Computed values

Q: What does PBEsol give for Rb4TeSeS4 in Cm, no. 8?
A: The shear modulus (Hill average) is 10.97 GPa, the Young's modulus (Hill average) is 27.32 GPa, the Poisson's ratio (Hill average) is 0.245, the longitudinal speed of sound in a polycrystal is 2.956 km/s and the transverse speed of sound in a polycrystal is 1.717 km/s.

Task: estimate the MACE-MPA-0 (machine-learned potential) result for Zn2CdHgS3Se in Amm2.
Answer: shear modulus (Hill average) 21.23 GPa, Young's modulus (Hill average) 56.48 GPa, highest zone-centre vibration of the computed cell 282.4 cm⁻¹, energy of mixing from Cd3HgS3Se and Zn3HgS3Se in the Amm2 structure 9.962 meV/atom, Poisson's ratio (Hill average) 0.330 and longitudinal speed of sound in a polycrystal 3.965 km/s

Task: estimate the PET-OMat-S (machine-learned potential) result for ZnSnO3 in C2/m, no. 12.
Answer: shear modulus (Hill average) 51.64 GPa, Young's modulus (Hill average) 135.8 GPa, Poisson's ratio (Hill average) 0.314, longitudinal speed of sound in a polycrystal 5.625 km/s, transverse speed of sound in a polycrystal 2.927 km/s and elastic Debye temperature 417.0 K

Task: estimate the PBEsol result for GaAlBSbP2 in C2, no. 5.
Answer: shear modulus (Hill average) 49.20 GPa, Young's modulus (Hill average) 124.0 GPa, highest zone-centre vibration of the computed cell 602.1 cm⁻¹, energy of mixing from GaAlBP3 and GaAlBSb3 in the Imm2 structure 71.53 meV/atom, Poisson's ratio (Hill average) 0.260 and Vickers hardness (empirical estimate) 7.430 GPa

Task: estimate the PET-OMAD-S (machine-learned potential) result for ZrGa2Ge in I4/mmm, no. 139.
Answer: shear modulus (Hill average) 58.47 GPa, Young's modulus (Hill average) 147.4 GPa, elastic constant C11 193.6 GPa, elastic constant C12 108.5 GPa, elastic constant C13 35.87 GPa and elastic constant C33 188.8 GPa

Q: What does PET-OMat-S (machine-learned potential) give for ZrCu2Ni2Ga in Imm2, no. 44?
A: The shear modulus (Hill average) is 54.92 GPa, the Young's modulus (Hill average) is 146.5 GPa, the highest zone-centre vibration of the computed cell is 359.7 cm⁻¹, the Poisson's ratio (Hill average) is 0.334, the longitudinal speed of sound in a polycrystal is 5.149 km/s and the transverse speed of sound in a polycrystal is 2.572 km/s.

Task: estimate the MACE-MPA-0 (machine-learned potential) result for InGa5P3Sb3 in P3m1, no. 156.
Answer: shear modulus (Hill average) 24.18 GPa, Young's modulus (Hill average) 62.65 GPa, elastic constant C11 84.82 GPa, elastic constant C12 33.97 GPa, elastic constant C13 30.82 GPa and elastic constant C33 100.1 GPa

Task: estimate the PET-MAD-S 1.6 (machine-learned potential) result for Ti3TaIn2 in P-3m1, no. 164.
Answer: shear modulus (Hill average) 58.15 GPa, Young's modulus (Hill average) 150.1 GPa, elastic constant C11 202.4 GPa, elastic constant C12 94.21 GPa, elastic constant C13 63.43 GPa and elastic constant C33 225.8 GPa

Q: What does PET-OMAD-S (machine-learned potential) give for Mg4RhPd in P4/mmm, no. 123?
A: The shear modulus (Hill average) is 37.47 GPa, the Young's modulus (Hill average) is 94.60 GPa, the elastic constant C11 is 115.2 GPa, the elastic constant C12 is 64.50 GPa, the elastic constant C13 is 51.52 GPa and the elastic constant C33 is 66.79 GPa.

Q: What does PET-OMAD-S (machine-learned potential) give for ZrTi3Ta4Si4 in Amm2, no. 38?
A: The shear modulus (Hill average) is 47.73 GPa, the Young's modulus (Hill average) is 129.8 GPa, the highest zone-centre vibration of the computed cell is 401.5 cm⁻¹, the Poisson's ratio (Hill average) is 0.360, the longitudinal speed of sound in a polycrystal is 4.954 km/s and the transverse speed of sound in a polycrystal is 2.317 km/s.

Q: What does PET-MAD-S 1.6 (machine-learned potential) give for RbLiTa2O6 in Pmm2?
A: The shear modulus (Hill average) is 83.92 GPa, the Young's modulus (Hill average) is 211.0 GPa, the Poisson's ratio (Hill average) is 0.257, the longitudinal speed of sound in a polycrystal is 6.011 km/s, the transverse speed of sound in a polycrystal is 3.436 km/s and the elastic Debye temperature is 485.2 K.

Q: What does PET-OMAD-S (machine-learned potential) give for SrZn2Ga in R-3m, no. 166?
A: The shear modulus (Hill average) is 23.03 GPa, the Young's modulus (Hill average) is 58.40 GPa, the Poisson's ratio (Hill average) is 0.268, the longitudinal speed of sound in a polycrystal is 3.654 km/s, the transverse speed of sound in a polycrystal is 2.057 km/s and the elastic Debye temperature is 243.2 K.

Q: What does PET-OMAD-S (machine-learned potential) give for Ti2HfCN2 in Imm2, no. 44?
A: The shear modulus (Hill average) is 173.3 GPa, the Young's modulus (Hill average) is 425.4 GPa, the Poisson's ratio (Hill average) is 0.227, the longitudinal speed of sound in a polycrystal is 7.621 km/s, the transverse speed of sound in a polycrystal is 4.528 km/s and the elastic Debye temperature is 686.4 K.

Task: estimate the PET-OMat-S (machine-learned potential) result for CaNiLiGa in R3m.
Answer: shear modulus (Hill average) 19.28 GPa, Young's modulus (Hill average) 50.30 GPa, elastic constant C11 97.47 GPa, elastic constant C12 54.32 GPa, elastic constant C13 22.45 GPa and elastic constant C33 43.03 GPa

Q: What does PBEsol give for LaCuO2 in C2/m, no. 12?
A: The shear modulus (Hill average) is 27.08 GPa, the Young's modulus (Hill average) is 75.09 GPa, the highest zone-centre vibration of the computed cell is 648.3 cm⁻¹, the Poisson's ratio (Hill average) is 0.386, the longitudinal speed of sound in a polycrystal is 5.152 km/s and the transverse speed of sound in a polycrystal is 2.219 km/s.

Task: estimate the PET-OMAD-S (machine-learned potential) result for MgCdZn4Se2Te4 in C222, no. 21.
Answer: shear modulus (Hill average) 19.56 GPa, Young's modulus (Hill average) 51.67 GPa, highest zone-centre vibration of the computed cell 284.0 cm⁻¹, energy of mixing from CdZn2SeTe2 and MgZn2SeTe2 in the I-4m2 structure -0.051 meV/atom, Poisson's ratio (Hill average) 0.321 and longitudinal speed of sound in a polycrystal 3.735 km/s

Task: estimate the SevenNet-l3i5 (machine-learned potential) result for CaPd7 in Fm-3m, no. 225.
Answer: shear modulus (Hill average) 40.72 GPa, Young's modulus (Hill average) 111.5 GPa, elastic constant C11 168.6 GPa, elastic constant C12 127.6 GPa, elastic constant C44 64.30 GPa and Poisson's ratio (Hill average) 0.368

Task: estimate the PET-OMAD-S (machine-learned potential) result for TlCdRhCl6 in P312.
Answer: shear modulus (Hill average) 7.39 GPa, Young's modulus (Hill average) 19.97 GPa, elastic constant C11 41.44 GPa, elastic constant C12 25.78 GPa, elastic constant C13 15.67 GPa and elastic constant C33 21.94 GPa

Task: estimate the MACE-MPA-0 (machine-learned potential) result for LaNbS4 in C2/c, no. 15.
Answer: shear modulus (Hill average) 21.60 GPa, Young's modulus (Hill average) 57.56 GPa, Poisson's ratio (Hill average) 0.333, longitudinal speed of sound in a polycrystal 4.534 km/s, transverse speed of sound in a polycrystal 2.271 km/s and elastic Debye temperature 263.7 K

Q: What does PET-OMAD-S (machine-learned potential) give for alpha-quartz SiO2 in P3_221, no. 154?
A: The shear modulus (Hill average) is 40.87 GPa, the Young's modulus (Hill average) is 87.55 GPa, the elastic constant C11 is 79.69 GPa, the elastic constant C12 is 6.72 GPa, the elastic constant C13 is 10.69 GPa and the elastic constant C33 is 91.72 GPa.
Experimentally, it has a shear modulus of 45 GPa (quartz, isotropic polycrystalline average), a Young's modulus of 76 GPa (quartz, single crystal, whisker, tensile along whisker axis), a C11 of 86.74 GPa (α-quartz, 298 K, constant electric field), a C12 of 7.04 GPa (quartz, single crystal), a C13 of 11.91 GPa (alpha quartz, single crystal) and a C33 of 107.2 GPa (quartz, single crystal, 293 K).

Task: estimate the PBEsol result for NaScPb2O6 in R3, no. 146.
Answer: shear modulus (Hill average) 49.79 GPa, Young's modulus (Hill average) 129.8 GPa, elastic constant C11 190.8 GPa, elastic constant C12 94.18 GPa and elastic constant C13 69.83 GPa

Task: estimate the PET-OMat-S (machine-learned potential) result for In2Ga3As3Sb2 in R3m, no. 160.
Answer: shear modulus (Hill average) 24.69 GPa, Young's modulus (Hill average) 62.80 GPa, elastic constant C11 79.26 GPa, elastic constant C12 28.65 GPa, elastic constant C13 25.82 GPa and elastic constant C33 94.21 GPa

Task: estimate the PET-MAD-S 1.6 (machine-learned potential) result for TlLaTe2 in R3m, no. 160.
Answer: shear modulus (Hill average) 11.55 GPa, Young's modulus (Hill average) 30.14 GPa, elastic constant C11 44.60 GPa, elastic constant C12 17.38 GPa, elastic constant C13 16.98 GPa and elastic constant C33 40.47 GPa

Q: What does SevenNet-0 (machine-learned potential) give for BaHfAs2O8 in P-3?
A: The shear modulus (Hill average) is 24.59 GPa, the Young's modulus (Hill average) is 59.57 GPa, the elastic constant C11 is 63.98 GPa, the elastic constant C12 is 7.61 GPa, the elastic constant C13 is 26.41 GPa and the elastic constant C33 is 64.62 GPa.

Q: What does PET-OMat-S+D3(BJ) (machine-learned potential) give for CaGaAlTe4 in P4/nbm, no. 125?
A: The shear modulus (Hill average) is 17.10 GPa, the Young's modulus (Hill average) is 43.23 GPa, the elastic constant C11 is 41.37 GPa, the elastic constant C12 is 26.73 GPa, the elastic constant C13 is 16.25 GPa and the elastic constant C33 is 77.77 GPa.

Q: What does MACE-MPA-0 (machine-learned potential) give for Mg4Cu4As3P in I4mm, no. 107?
A: The shear modulus (Hill average) is 32.85 GPa, the Young's modulus (Hill average) is 87.39 GPa, the highest zone-centre vibration of the computed cell is 267.9 cm⁻¹, the energy of mixing from MgCuAs and MgCuP in the P4/nmm structure is 3.366 meV/atom, the Poisson's ratio (Hill average) is 0.330 and the longitudinal speed of sound in a polycrystal is 5.021 km/s.

Task: estimate the MACE-MPA-0 (machine-learned potential) result for Rh2In3 in P-3m1, no. 164.
Answer: shear modulus (Hill average) 44.26 GPa, Young's modulus (Hill average) 115.2 GPa, elastic constant C11 150.6 GPa, elastic constant C12 68.37 GPa, elastic constant C13 61.70 GPa and elastic constant C33 187.0 GPa

Q: What does PBEsol give for AlAsO4 in Cmcm?
A: The shear modulus (Hill average) is 71.82 GPa, the Young's modulus (Hill average) is 176.6 GPa, the Poisson's ratio (Hill average) is 0.229, the longitudinal speed of sound in a polycrystal is 6.879 km/s and the transverse speed of sound in a polycrystal is 4.077 km/s.

Task: estimate the vdW-DF3-opt2 result for Rb2SF4Br2 in I4/mmm, no. 139.
Answer: shear modulus (Hill average) 3.89 GPa, Young's modulus (Hill average) 10.90 GPa, elastic constant C11 33.20 GPa, elastic constant C12 9.33 GPa and elastic constant C13 12.79 GPa

Task: estimate the PBEsol result for Au2ZnGeTe4 in I-4, no. 82.
Answer: shear modulus (Hill average) 18.61 GPa, Young's modulus (Hill average) 50.15 GPa, elastic constant C11 71.31 GPa, elastic constant C12 47.84 GPa, elastic constant C13 47.02 GPa and elastic constant C33 67.73 GPa

Task: estimate the vdW-DF3-opt1 result for LaInF6 in Fm-3m.
Answer: shear modulus (Hill average) 25.48 GPa, Young's modulus (Hill average) 68.63 GPa, elastic constant C11 189.5 GPa, elastic constant C12 17.15 GPa and elastic constant C44 7.59 GPa

Task: estimate the MACE-MPA-0 (machine-learned potential) result for Sc3SiN in P4/mbm, no. 127.
Answer: shear modulus (Hill average) 69.36 GPa, Young's modulus (Hill average) 173.6 GPa, elastic constant C11 208.6 GPa, elastic constant C12 58.21 GPa, elastic constant C13 78.64 GPa and elastic constant C33 200.0 GPa